At the r²SCAN+U level, GdGe2MnO7 in #67 shows a heat of formation of -2.4 eV atom⁻¹. At the DFT-r2SCAN level, Ni12Pt3Al in P4/mmm shows a heat of formation of -0.2 eV atom⁻¹. At the r²SCAN+rVV10 level, Hf2Pd in #139 shows a heat of formation of -0.5 eV atom⁻¹. According to r²SCAN+rVV10, La4ThSbTe4 in I4/m has a heat of formation of -1.7 eV atom⁻¹. According to DFT-r2SCAN, GeHoSi in #63 has a heat of formation of -0.6 eV atom⁻¹. At the DFT-r2SCAN level, MgNa2S4Sn in #82 shows a heat of formation of -1.2 eV atom⁻¹. At the vdW-DF-cx level, CuO4Ru in #30 shows a heat of formation of -0.8 eV atom⁻¹. At the r²SCAN+U level, Ni5O8 in #166 shows a heat of formation of -0.9 eV atom⁻¹. According to DFT-r2SCAN, InPt2Zr in #225 has a heat of formation of -0.9 eV atom⁻¹. According to DFT-r2SCAN, Ni2PdSi in #63 has a heat of formation of -0.5 eV atom⁻¹. At the DFT-r2SCAN level, CaPr2 in #194 shows a heat of formation of 0.0 eV atom⁻¹. According to DFT-HSE06, LuO4Y in #8 has a heat of formation of -3.0 eV atom⁻¹. According to r²SCAN+rVV10, FO3SeTm in #14 has a heat of formation of -2.7 eV atom⁻¹. At the DFT-r2SCAN level, SrScIO6 in P312 shows a heat of formation of -2.1 eV atom⁻¹. At the DFT-r2SCAN level, Ge4ScZr in #59 shows a heat of formation of -0.6 eV atom⁻¹. At the HSE06+D3 level, AsInS3 in #36 shows a heat of formation of -0.4 eV atom⁻¹.